DFT results

r²SCAN predicts that MgZnSnGeO6 (space group R3) (remark: doubtful: it includes the strain energy of another functional's geometry) has a mixing enthalpy with respect to R3 MgZnGe2O6 and R3 MgZnSn2O6 of 9.046 meV atom⁻¹.